{"compound": "Hf2ZrPd4Si4 (hafnium zirconium palladium silicide)", "space_group": "Immm", "method": "HISS", "theoretical energy gap [eV]": 0.00}
{"compound": "Ti3Sn2N5 (titanium tin nitride)", "space_group": "C2/m", "system": "(1 0 0) slab, film 20.0 angstroms in thickness", "method": "PBEsol", "density of states within about 0.2 eV of the Fermi energy [states/eV per atom]": 0.256}